Calculated properties

At the DFT-LDA level, Pb_In (site 2 of 3) in In₃BiSe₆ in P2₁/m (site fraction 1/12) (remark: doubtful: it includes the strain energy of another functional's geometry) shows a substitution energy of 0.9 eV. At the MS-PBEl level, W_Nb in Nb₂Ta₆CN₃ in P2/m (site fraction 1/4) (remark: doubtful: it includes the strain energy of another functional's geometry) shows a substitution energy of 1.3 eV. At the AM05 level, Br_S (site 2 of 4) in Y₅S₇ in C2/m (site fraction 1/21) (remark: doubtful: it includes the strain energy of another functional's geometry) shows a substitution energy of 0.8 eV. According to DFT (PBEsol), Se substituting for B in Co20Al3B6 in Fm-3m (1 in 6) has a substitution energy of 2.1 eV. At the DFT (r2SCAN) level, Bi_Hf (site 2 of 3) in TiHf₃S₈ in P2 (site fraction 1/6) shows a substitution energy of 5.1 eV. According to DFT-LDA, Cd_Hf in cotunnite HfO₂ (site fraction 1/8) (remark: doubtful: it includes the strain energy of another functional's geometry) has a substitution energy of 11.1 eV. At the rMS-RPBEl level, As_Si (next to 2 C) in Si₄C in I4₁/amd (site fraction 1/40) (remark: doubtful: it includes the strain energy of another functional's geometry) shows a substitution energy of 0.8 eV. According to rVV10, Cl substituting for S in HfSn3S2Se6 in P2/m (1 in 4) has a substitution energy of -1.0 eV.